Computed values

cubic BaSr3O4 (barium strontium oxide) (space group Pm-3m, no. 221), As-on-O substitution (next to 6 Sr), 1 out of 16 / PBEsol+SOC / net spin magnetisation per cell 0.968 μ_B / largest single-atom μ_orb (magnitude) 0.052 μ_B
rock-salt MgSe (space group Fm-3m, no. 225), Co-on-Mg substitution, 1 out of 27 / r2SCAN / net spin magnetisation per cell 3 μ_B / maximum site-projected spin moment 2.480 μ_B
cubic Mn-Fe-Al compound MnFe2Al (space group F-43m, no. 216), neutral antisite Al on the Mn sublattice, 32-atom simulation cell / r2SCAN (remark: doubtful: the cell may not be fully relaxed) / net spin magnetisation per cell 18.34 μ_B / maximum site-projected spin moment 3.272 μ_B
β-MgMoO4, Ti-on-Mg substitution (site 2 of 2), 1 out of 4 / EV93 / net spin magnetisation per cell 2 μ_B / maximum site-projected spin moment 0.791 μ_B
monoclinic CaTiF5 (calcium titanium fluoride) (space group C2/c, no. 15), Cl-on-F substitution (site 1 of 3), 1 out of 20 / r2SCAN / net spin magnetisation per cell 4 μ_B / maximum site-projected spin moment 0.753 μ_B
rhombohedral ZrNi3S3 (zirconium nickel sulfide) (space group R-3, no. 148), Pd-on-Ni substitution, 1 out of 12 / HSE06 (remark: doubtful: the cells may be in different spin or electronic states, so their differences needn't come from the stated change) / net spin magnetisation per cell 8 μ_B / maximum site-projected spin moment 0.909 μ_B
trigonal YScN2 (yttrium scandium nitride) (space group P-3m1, no. 164), neutral Y-site vacancy (site 1 of 2), 48-atom simulation cell / LDA (remark: doubtful: the moment doesn't fit the electron count, so bands are partly filled on this k-mesh) / net spin magnetisation per cell 1.125 μ_B / maximum site-projected spin moment 0.160 μ_B
monoclinic wolframite ScNbO4, P-on-O substitution (next to 1 Nb and 2 Sc), 1 out of 16 / PBEsol / net spin magnetisation per cell 1 μ_B / maximum site-projected spin moment 0.321 μ_B
orthorhombic BaTiO3 (barium titanium oxide) (space group Amm2, no. 38), Na-on-Ti substitution, 1 out of 8 / r2SCAN / net spin magnetisation per cell 3 μ_B / maximum site-projected spin moment 0.278 μ_B
chalcopyrite AgAlS2 (space group I-42d), Pt substituting for Ag, 1 in 8 / r2SCAN / net spin magnetisation per cell 1 μ_B / maximum site-projected spin moment 0.532 μ_B
rhombohedral CsMgH3 (cesium magnesium hydride) (space group R-3m, no. 166), O-on-H substitution (site 1 of 2), dopant: O, 3.7% / PBEsol+SOC (remark: doubtful: the moment doesn't fit the electron count, so bands are partly filled on this k-mesh) / net spin magnetisation per cell 0.861 μ_B / maximum site-projected spin moment 0.189 μ_B / largest single-atom μ_orb (magnitude) 0.003 μ_B
cubic K2MnH6 (potassium manganese hydride) (space group Fm-3m, no. 225), Re-on-Mn substitution, 1 out of 4 / rVV10 / net spin magnetisation per cell 10 μ_B / maximum site-projected spin moment 3.004 μ_B